Within PBEsol on r2SCAN+rVV10 geometries, a free-standing (111) slab of nonpolar orthorhombic (Pbcn) ZrO2 with 5 cation layers (indexed on a 5.0 × 5.6 × 5.2 Å cell, with 4 H2O taken up on each face per 48 Å² cell) (remark: not checked against measurements; the Pbcn crystal isn't quite a minimum) is found to have an energy relative to the bulk monoclinic (P21/c) phase and free H2O at 0 K of 45.1 meV per cation. the elementary step H2O(ads) + I(ads) → HI(ads) + OH(ads) on the Si-terminated (111) surface of NiSi2 was studied in RPBE//rev-vdW-DF2 (remark: a lower minimum lies just before the saddle; no saddle was found on the path; the top lies below the separated reactants or products), where its energy of the proposed path's top above the separately adsorbed reactants equals 0.17 eV. Within LAK ΔSCF on r2SCAN geometries, an O atom (of a hydroxyl; neighbours Zn at 2.01 Å (which has 4 O), In at 2.22 Å (6 O), In at 2.37 Å (7 O); H at 0.967 Å; 0.97 Å from the defect) at interstitial H (charge +1; as a hydroxyl; nearest metals Zn at 2.3 Å, In at 2.6 Å, In at 2.7 Å, In at 2.9 Å and In at 2.9 Å) in amorphous In-Ga-Zn oxide (In:Ga:Zn = 2:1:1) (remark: a learned potential made the glass; without the cell's charged background, about 0.2 eV higher per unit of positive charge) is found to have a core-level O 1s binding-energy shift (relative to its element's mean in the defect-free film) of 1.93 eV. Within r2SCAN+rVV10, the reaction O-H* + Ru(tmm)(CO)3 → O-Ru(CO)3(tmm·H)* (Ru(tmm)(CO)3 = tricarbonyl(trimethylenemethane)ruthenium) on dried amorphous SiO2, with strained, exposed Si and 1.4 free OH per nm² (1.45 nm² cell) (remark: this method missed its lab check on barriers; a lower path may exist; one patch of a glass that a learned potential made; the saddle covers only part of the step; the saddle may be that of another motion; the slab has a lower form) is found to have an activation barrier (from the adsorbed state) of 0.92 eV and a transition-state energy (relative to the separated reactants) of 0.21 eV.